First-principles data

InxGa1−xAs (x = 0.875)/GaAs1−xSbx (x = 0.9375), pseudomorphic on GaSb(001) by HSE06 + SOC => band offset CBM(GaAs0.0625Sb0.9375) − CBM(In0.875Ga0.125As) 0.780 eV, band offset VBM(In0.875Ga0.125As) − VBM(GaAs0.0625Sb0.9375) -0.498 eV, theoretical bandgap of In0.875Ga0.125As 0.218 eV, theoretical bandgap of GaAs0.0625Sb0.9375 0.500 eV
Ge1−xSnx (x = 0.09375)/AlxGa1−xAs (x = 0.25), pseudomorphic on Ge(110) by HSE06 + SOC (remark: this method failed a lab check: barrier for electrons) => band offset CBM(Al0.25Ga0.75As) − CBM(Ge0.90625Sn0.09375) 0.315 eV
InP/InxGa1−xAs (x = 0.125), pseudomorphic on InP(001) by HSE06 + SOC => band offset CBM(In0.125Ga0.875As) − CBM(InP) -0.192 eV, band offset VBM(InP) − VBM(In0.125Ga0.875As) -0.576 eV, theoretical bandgap of InP 1.384 eV, theoretical bandgap of In0.125Ga0.875As 0.616 eV
BaxSr1−xZrO3 (x = 0.5)/KNbO3, pseudomorphic on PrScO3(001) by a dielectric-dependent hybrid + SOC (remark: this method failed a lab check: barrier for electrons) => band offset CBM(KNbO3) − CBM(Ba0.5Sr0.5ZrO3) -2.277 eV